crystal; symmetry; system; functional; result
Ni₄GeAs(111) surface; No. 62; treated as non-magnetic; r2SCAN; work function Φ 4.83 eV
Na₄WSe₄S; No. 4; -; r2SCAN; mean atomic volume 28.8 Å3/atom
Co3Ga; P4/mmm; -; r²SCAN with spin-orbit coupling in second variation; orbital magnetic moment of the most magnetic atom (r2SCAN) 0.065 Bohr magnetons
CaCoCrVSe₆; No. 5; -; r2SCAN; calculated electronic band gap 0.08 eV
SrMnWO₆; No. 216; -; r²SCAN+U; magnetic moment 0.00 μB per atom
NiGaS₂; No. 164; -; rev-vdW-DF2; "theoretical density 4.37 g/cm3; decomposition energy (negative if stable) 75 meV per atom; electronic DOS g(E_F) 0.54 per eV per atom"
LiFeSe₂; No. 111; -; r²SCAN+rVV10; "max. atomic moment 3.34 Bohr magnetons; μ_0M_s 0.00 T"
Y₉C; No. 166; treated as non-magnetic; r2SCAN; mean atomic volume 30.7 Å3/atom
V₂MoSe₆; No. 162; -; r²SCAN+rVV10; "theoretical density 6.05 g/cm3; decomposition energy (negative if stable) 100 meV per atom; cohesive energy 4.29 eV/atom; electronic DOS g(E_F) 0.40 per eV per atom"
YAsS; Pnma; -; r2SCAN; formation enthalpy -1.70 eV/atom
CoSnF₄; No. 140; -; r²SCAN+U+rVV10; "theoretical density 5.09 g/cm3; decomposition energy (negative if stable) 143 meV per atom"
Cu₂Cd(BO₃)₂; No. 121; -; r²SCAN+U; magnetic moment 0.00 μB per atom